According to r2SCAN + T-matrix and Boltzmann transport, a Mg dopant on an In site (Mg_In) in indium arsenide (InAs) (charge -1, no free-carrier scattering, 1e20 defects/cm³) (remark: this method missed its lab check on dopants that give free carriers; the defect's scattering is probably a little low; the change in the bonds probably reaches beyond the atoms calculated; the host's gap nearly or wholly closes in this functional) has a lattice thermal conductivity (T = 300 K, boundary mean free path Λb = 20 nm) of 2.90 W/(m·K), a lattice thermal conductivity (T = 300 K, boundary mean free path Λb = 100 nm) of 5.99 W/(m·K) and a lattice thermal conductivity (T = 300 K, boundary mean free path Λb = 1000 nm) of 11.7 W/(m·K).
At the r2SCAN + T-matrix and Boltzmann transport level, a Na dopant on an Al site (Na_Al) in aluminum nitride (AlN) (charge -2, no free-carrier scattering, 1e20 defects/cm³, averaged over directions) (remark: this method missed its lab check on dopants that give free carriers) shows a phonon thermal conductivity at 300 K with the defect's mass mismatch but unchanged force constants of 339 W/(m·K).
At the PBEsol (partly with r2SCAN force constants) + T-matrix and Boltzmann transport level, F on As's site in zinc-blende GaAs (F-43m) (neutral, F relaxed off the site, like an interstitial beside a vacancy, 1e20 defects/cm³) (remark: the same calculation in r2SCAN missed its lab check) shows a phonon thermal conductivity at 300 K with the defect's mass mismatch but unchanged force constants of 31.9 W/(m·K) and a lattice thermal conductivity κL at 300 K including only the force-constant perturbation of the defect of 15.6 W/(m·K).
According to PBEsol (partly with r2SCAN force constants) + T-matrix and Boltzmann transport, an Al dopant on a Ga site (Al_Ga) in alpha-gallium(III) oxide (neutral, 1e20 defects/cm³) (remark: the same calculation in r2SCAN missed its lab check) has a phonon thermal conductivity normal to the c-axis at 300 K of 14.6 W/(m·K) and a phonon thermal conductivity parallel to the c-axis at T = 300 K of 15.2 W/(m·K).